DFT results

We ran r2SCAN-D4/SMD//B3LYP-D4 on the aqueous-phase Si-Si bond-breaking reaction of OH⁻ with the SiF-Si dimer of a nine-atom Si(100) cage saturated with hydrogen (a cluster model of silicon) (associative pathway, 3 additional explicit waters, etchant concentration 1 mol/L) (remark: this method missed its lab check) and found that its Δ‡G at 25 °C (greatest increase from the reactants or any preceding local minimum) is 32.8 kJ mol⁻¹ and its log₁₀(k_TST/s⁻¹) per bond (25 °C, [etchant] = 1 M) is 7.0. We ran PBE0-D3(BJ)/SMD//B3LYP-D4 on the aqueous oxidation of the Si-Si bond of SiH(SiH3)2-SiH3 (a cluster model of silicon) by peracetic acid with HF (one-step oxidation mechanism, with 3 additional explicit waters, etchant as a preformed complex at 1 M) (remark: this method missed its lab check) and found that its Δ‡G at 25 °C (greatest increase from the reactants or any preceding local minimum) is 108.1 kJ mol⁻¹ and its log10(k_Eyring/s⁻¹) per bond at 25 °C with 1 mol/L pre-associated etchant is -6.1. We ran r2SCAN-D4/SMD//B3LYP-D4 on the wet-etch reaction in which aqueous HF2⁻ breaks the Si-Si bond of silicon modeled as a SiH2(OH)-SiF3 cluster (associative pathway, 3 additional explicit waters, etchant concentration 1 mol/L) (remark: this method missed its lab check) and found that its Δ‡G at 25 °C (greatest increase from the reactants or any preceding local minimum) is 26.0 kJ mol⁻¹ and its log₁₀(k_TST/s⁻¹) per bond (25 °C, [etchant] = 1 M) is 8.2. We ran PBE0-D3(BJ)/SMD//B3LYP-D4 on the aqueous cleavage of the Si-N bond of Si(NH2)3-NH2 (a cluster model of silicon nitride) by HF2⁻ with NH4⁺ (3 further explicit waters, etchant at 1 mol/L, its parts already together, associative path) (remark: this method missed its lab check; ωB97M-V's Si-N barriers are far below those from measured etch rates) and found that its Δ‡G at 25 °C (greatest increase from the reactants or any preceding local minimum) is 26.0 kJ mol⁻¹ and its log10(k_Eyring/s⁻¹) per bond at 25 °C with 1 mol/L pre-associated etchant is 8.2. We ran PBE0-D3(BJ)/SMD//B3LYP-D4 on Si-C cleavage by HF(aq) in Si(CH2SiH3)(OH)2-CH2SiH3 (cluster model for SiC or SiCO) (3 extra explicit H2O, [etchant] = 1 M, dissociative mechanism) (remark: this method missed its lab check) and found that its Δ‡G at 25 °C (greatest increase from the reactants or any preceding local minimum) is 143.3 kJ mol⁻¹ and its log₁₀(k_TST/s⁻¹) per bond (25 °C, [etchant] = 1 M) is -12.3. We ran ωB97M-V/SMD//B3LYP-D4 on the NH3-aided reaction of Si(NHSiH3)2F-NHSiH3 (SiN cluster model) with liquid water to break the Si-N bond (associative pathway, 3 additional explicit waters, etchant concentration 1 mol/L) (remark: this method missed its lab check; a lower path may exist; ωB97M-V's Si-N barriers are far below those from measured etch rates) and found that its Δ‡G at 25 °C (greatest increase from the reactants or any preceding local minimum) is 48.9 kJ mol⁻¹, its log₁₀(k_TST/s⁻¹) per bond (25 °C, [etchant] = 1 M) is 4.2 and its base-10 logarithm of the second-order rate constant per bond in L/(mol·s) from the Eyring equation at 25 °C and infinite dilution is 4.2. We ran LC-ωPBE-D3(BJ)/SMD//B3LYP-D4 on the HF-aided reaction of Si(NH2)2F-NHSiH3 (SiN cluster model) with liquid water to break the Si-N bond (associative pathway, 3 additional explicit waters, etchant concentration 1 mol/L) (remark: this method missed its lab check; ωB97M-V's Si-N barriers are far below those from measured etch rates) and found that its Δ‡G at 25 °C (greatest increase from the reactants or any preceding local minimum) is 29.1 kJ mol⁻¹ and its log₁₀(k_TST/s⁻¹) per bond (25 °C, [etchant] = 1 M) is 7.7. We ran r2SCAN-D4/SMD//B3LYP-D4 on the H3O⁺-assisted cleavage of the Si–N bond of Si(NHSiH3)2F-NHSiH3 (a Si3N4 model cluster) by H3PO4 in water (associative mechanism, 3 additional explicit waters, preformed etchant complex at 1 mol/L) (remark: this method missed its lab check; ωB97M-V's Si-N barriers are far below those from measured etch rates) and found that its Δ‡G at 25 °C (greatest increase from the reactants or any preceding local minimum) is 22.5 kJ mol⁻¹ and its log10(k_Eyring/s⁻¹) per bond at 25 °C with 1 mol/L pre-associated etchant is 8.9. We ran r2SCAN-D4/SMD//B3LYP-D4 on hydrolysis of the Si–Ge bond in the SiGe cluster model Si(GeH3)2F-GeH3 by H2O in aqueous solution (associative pathway in pure water, 3 extra explicit H2O) (remark: this method missed its lab check; ωB97M-V's barriers for Ge and SiGe are far above those from measured etch rates) and found that its Δ‡G at 25 °C (greatest increase from the reactants or any preceding local minimum) is 79.0 kJ mol⁻¹ and its base-10 logarithm of the per-bond Eyring rate (s⁻¹) in neat water at 25 °C is -1.0. We ran LC-ωPBE-D3(BJ)/SMD//B3LYP-D4 on the aqueous cleavage of the Si-O bond of Si(OH)3-OSi(OH)3 (a cluster model of SiO2) by water (3 further explicit waters, in pure water, an alternative to the lowest path found, associative path) (remark: this method missed its lab check) and found that its Δ‡G at 25 °C (greatest increase from the reactants or any preceding local minimum) is 78.9 kJ mol⁻¹. We ran ωB97M-V/C-PCM//B3LYP-D4 on the aqueous cleavage of the Si-O bond of Si(OSiH3)3-OH (a cluster model of SiO2) by F⁻ (3 further explicit waters, etchant at 1 mol/L, associative path) (remark: this method missed its lab check) and found that its Δ‡G at 25 °C (greatest increase from the reactants or any preceding local minimum) is 93.7 kJ mol⁻¹ and its log₁₀(k_TST/s⁻¹) per bond (25 °C, [etchant] = 1 M) is -3.6. When Sn-N scission by HCl at an oxidized Sn nitride surface (aqueous, cluster model Sn(OH)3-NHSn(OH)3) (reactants plus 3 explicit H2O, preformed etchant complex conc. 1 M, incoming group attaches to the metal first) is calculated with r2SCAN-D4/SMD//B3LYP-D4 (remark: this method missed its lab check; the metal has fewer neighbors than in many solids, so may react far more easily than its film; the metal may hold too few waters; ωB97M-V's barriers on metals are below measured ones; forms with a further bridge, which can be much lower, were left out), the Δ‡G at 25 °C (greatest increase from the reactants or any preceding local minimum) is 54.8 kJ mol⁻¹ and the log10(k_Eyring/s⁻¹) per bond at 25 °C with 1 mol/L pre-associated etchant is 3.2. When the aqueous etch step in which H3PO4 breaks the Si-N bond of Si(NH2)2-NH in silicon nitride modeled as the ring cluster Si(NH2)2NH(SiH2NH) (associative pathway, 3 additional explicit waters, etchant concentration 1 mol/L) is calculated with LC-ωPBE-D3(BJ)/SMD//B3LYP-D4 (remark: this method missed its lab check; ωB97M-V's Si-N barriers are far below those from measured etch rates), the Δ‡G at 25 °C (greatest increase from the reactants or any preceding local minimum) is 14.3 kJ mol⁻¹ and the log₁₀(k_TST/s⁻¹) per bond (25 °C, [etchant] = 1 M) is 10.3. We ran r2SCAN-D4/SMD//B3LYP-D4 on aq. HO2⁻ oxidation of Ge(SiH3)(OH)2-SiH3 (Ge-Si bond, cluster model for SiGe) (stepwise oxidation mechanism, 6 additional explicit waters, etchant concentration 1 mol/L) (remark: this method missed its lab check; ωB97M-V's barriers for Ge and SiGe are far above those from measured etch rates) and found that its Δ‡G at 25 °C (greatest increase from the reactants or any preceding local minimum) is 15.5 kJ mol⁻¹ and its log₁₀(k_TST/s⁻¹) per bond (25 °C, [etchant] = 1 M) is 10.1. When the aqueous cleavage of the Si-O bond of Si(OH)3-OB(OH)3⁻ (a cluster model of borosilicate glass) by HF with H3O⁺ (associative mechanism, 3 additional explicit waters, preformed etchant complex at 1 mol/L) is calculated with PBE0-D3(BJ)/SMD//B3LYP-D4 (remark: this method missed its lab check), the Δ‡G at 25 °C (greatest increase from the reactants or any preceding local minimum) is 53.8 kJ mol⁻¹ and the log10(k_Eyring/s⁻¹) per bond at 25 °C with 1 mol/L pre-associated etchant is 3.4. When the aqueous cleavage of the B-O bond of [B(OH)2(OOH)-OH]⁻ by H2O2 (keeping its O-O bond) (3 further explicit waters, etchant at 1 mol/L, an alternative to the lowest path found, dissociative path) is calculated with ωB97M-V/C-PCM//B3LYP-D4 (remark: this method missed its lab check), the Δ‡G at 25 °C (greatest increase from the reactants or any preceding local minimum) is 54.6 kJ mol⁻¹. When the aqueous cleavage of the Si-O bond of Si(OH)3-OGe(OH)3 (a cluster model of SiGe's oxide) by water (3 further explicit waters, in pure water, an alternative to the lowest path found, associative path) is calculated with ωB97M-V/SMD//B3LYP-D4 (remark: this method missed its lab check), the Δ‡G at 25 °C (greatest increase from the reactants or any preceding local minimum) is 81.3 kJ mol⁻¹. We ran DLPNO-CCSD(T)/CBS//B3LYP-D4 plus ωB97M-V/SMD solvation on hydrolytic Si–N scission by liquid H2O in a Si(OH)3-NH2 cluster representing silicon nitride (associative pathway in pure water, 3 extra explicit H2O) (remark: this method missed its lab check; ωB97M-V's Si-N barriers are far below those from measured etch rates) and found that its Δ‡G at 25 °C (greatest increase from the reactants or any preceding local minimum) is 62.3 kJ mol⁻¹ and its base-10 logarithm of the per-bond Eyring rate (s⁻¹) in neat water at 25 °C is 1.9. When the aqueous cleavage of the Si-N bond of Si(NHSiH3)(NH2)2-NH2 (a cluster model of silicon nitride) by OH⁻ (3 further explicit waters, etchant at 1 mol/L, associative path) is calculated with ωB97M-V/C-PCM//B3LYP-D4 (remark: this method missed its lab check; ωB97M-V's Si-N barriers are far below those from measured etch rates), the Δ‡G at 25 °C (greatest increase from the reactants or any preceding local minimum) is 63.7 kJ mol⁻¹ and the log₁₀(k_TST/s⁻¹) per bond (25 °C, [etchant] = 1 M) is 1.6. We ran ωB97M-V/C-PCM//B3LYP-D4 on the breaking of the Si–O linkage by the HF2⁻ ion in water for phosphosilicate glass modeled as the Si(OH)3-OPO(OH)2 cluster (associative pathway, 3 additional explicit waters, etchant concentration 1 mol/L) (remark: this method missed its lab check) and found that its Δ‡G at 25 °C (greatest increase from the reactants or any preceding local minimum) is 37.1 kJ mol⁻¹ and its log₁₀(k_TST/s⁻¹) per bond (25 °C, [etchant] = 1 M) is 6.3. We ran ωB97M-V/C-PCM//B3LYP-D4 on the SiH(GeH3)F-H + CH3CO3H reaction in water (Si-H bond oxidation, SiGe cluster model) (stepwise oxidation mechanism, 3 additional explicit waters, etchant concentration 1 mol/L) (remark: this method missed its lab check) and found that its Δ‡G at 25 °C (greatest increase from the reactants or any preceding local minimum) is 97.1 kJ mol⁻¹ and its log₁₀(k_TST/s⁻¹) per bond (25 °C, [etchant] = 1 M) is -4.2. When the aqueous-phase water attack that cleaves the Si-O bond of a low-k carbon-doped oxide model (the Si(CH3)2(OH)-OSiH3 cluster) (pure water, 3 explicit water molecules added, associative alternative to the lowest pathway identified) is calculated with PBE0-D3(BJ)/SMD//B3LYP-D4 (remark: this method missed its lab check), the Δ‡G at 25 °C (greatest increase from the reactants or any preceding local minimum) is 124.2 kJ mol⁻¹. When F⁻-induced Si–C bond scission in Si(OH)F2–CH3 (low-k SiCOH cluster model) in aqueous solution (associative pathway, 3 additional explicit waters, etchant concentration 1 mol/L) is calculated with ωB97M-V/C-PCM//B3LYP-D4 (remark: this method missed its lab check), the Δ‡G at 25 °C (greatest increase from the reactants or any preceding local minimum) is 143.3 kJ mol⁻¹ and the log₁₀(k_TST/s⁻¹) per bond (25 °C, [etchant] = 1 M) is -12.3. We ran r2SCAN-D4/SMD//B3LYP-D4 on Si–O bond cleavage in Si(OH)3-OSiF3 (a cluster model of SiO2) by HF in aqueous solution (3 additional explicit water molecules, 1 M etchant, associative pathway, not the lowest path found) (remark: this method missed its lab check) and found that its Δ‡G at 25 °C (greatest increase from the reactants or any preceding local minimum) is 39.6 kJ mol⁻¹. When the aqueous cleavage of the Si-O bond of Si(OH)-O at a corner of the prism Si6O9, on the edge between its two triangles, whose other corners bear H (a cluster model of SiO2) by water (3 further explicit waters, in pure water, associative path) is calculated with r2SCAN-D4/SMD//B3LYP-D4 (remark: this method missed its lab check), the Δ‡G at 25 °C (greatest increase from the reactants or any preceding local minimum) is 84.1 kJ mol⁻¹ and the base-10 logarithm of the per-bond Eyring rate (s⁻¹) in neat water at 25 °C is -1.9. When Si-Si bond oxidation by H2O2 in water (silicon cluster model Si(SiH3)2(OH)-SiH3) (no further explicit waters, etchant at 1 mol/L, one-step oxidation) is calculated with PBE0-D3(BJ)/SMD//B3LYP-D4 (remark: this method missed its lab check; a closed shell was kept, though an open one is lower), the Δ‡G at 25 °C (greatest increase from the reactants or any preceding local minimum) is 127.1 kJ mol⁻¹ and the log₁₀(k_TST/s⁻¹) per bond (25 °C, [etchant] = 1 M) is -9.5. We ran ωB97M-V/SMD//B3LYP-D4 on the scission of the Si-N bond of Si(NH2)2(OH)-NHSiH3 (a Si3N4 model cluster) by OH⁻ in aqueous solution (1 further explicit water, etchant at 1 mol/L, associative path) (remark: this method missed its lab check; with so few waters the separated reactants lie too high, so the etchant seems too reactive; ωB97M-V's Si-N barriers are far below those from measured etch rates) and found that its Δ‡G at 25 °C (greatest increase from the reactants or any preceding local minimum) is 49.5 kJ mol⁻¹, its log₁₀(k_TST/s⁻¹) per bond (25 °C, [etchant] = 1 M) is 4.1 and its base-10 logarithm of the second-order rate constant per bond in L/(mol·s) from the Eyring equation at 25 °C and infinite dilution is 5.4. When the aqueous cleavage of the Zn-O bond of Zn(OH)(H2O)2-OZn(OH)(H2O)2 (a cluster model of an oxide of In, Ga, Zn or Sn, such as IGZO or ITO) by acetic acid (1 M etchant, 3 more waters treated explicitly, bond from the metal to the incoming group forms first) is calculated with ωB97M-V/SMD//B3LYP-D4 (remark: this method missed its lab check; the metal has fewer neighbors than in many solids, so may react far more easily than its film; the metal may hold too few waters; ωB97M-V's barriers on metals are below measured ones; forms with a further bridge, which can be much lower, were left out), the Δ‡G at 25 °C (greatest increase from the reactants or any preceding local minimum) is 30.1 kJ mol⁻¹ and the log₁₀(k_TST/s⁻¹) per bond (25 °C, [etchant] = 1 M) is 7.5. When the reaction of OH⁻ with GeH(GeH3)2-H (a germanium cluster model) in water that breaks the Ge–H bond (adduct-free direct alternative to the lowest reaction path identified, at 1 M etchant with 3 more explicit waters) is calculated with r2SCAN-D4/SMD//B3LYP-D4 (remark: this method missed its lab check; ωB97M-V's barriers for Ge and SiGe are far above those from measured etch rates), the Δ‡G at 25 °C (greatest increase from the reactants or any preceding local minimum) is 119.8 kJ mol⁻¹. We ran PBE0-D3(BJ)/SMD//B3LYP-D4 on the aqueous cleavage of the Si-O bond of SiF3-OSi(OH)3 (a cluster model of SiO2) by water (helped by H3PO4) (3 further explicit waters, etchant at 1 mol/L, associative path) (remark: this method missed its lab check) and found that its Δ‡G at 25 °C (greatest increase from the reactants or any preceding local minimum) is 43.5 kJ mol⁻¹ and its log₁₀(k_TST/s⁻¹) per bond (25 °C, [etchant] = 1 M) is 5.2. When the reaction of water with Ge(GeH3)2(OH)-H (a cluster model for germanium) that breaks the Ge-H bond in aqueous solution (pure water, 3 explicit water molecules added, associative alternative to the lowest pathway identified) is calculated with LC-ωPBE-D3(BJ)/SMD//B3LYP-D4 (remark: this method missed its lab check; ωB97M-V's barriers for Ge and SiGe are far above those from measured etch rates), the Δ‡G at 25 °C (greatest increase from the reactants or any preceding local minimum) is 169.1 kJ mol⁻¹. When the aqueous cleavage of the Ge-H bond of GeH(GeH3)2-H (a cluster model of germanium) by OH⁻ with N(CH3)4⁺ (reactants plus 3 explicit H2O, preformed etchant complex conc. 1 M, direct non-adduct route) is calculated with ωB97M-V/SMD//B3LYP-D4 (remark: this method missed its lab check; rough, as its top isn't a saddle; ωB97M-V's barriers for Ge and SiGe are far above those from measured etch rates), the Δ‡G at 25 °C (greatest increase from the reactants or any preceding local minimum) is 109.5 kJ mol⁻¹ and the log10(k_Eyring/s⁻¹) per bond at 25 °C with 1 mol/L pre-associated etchant is -6.4.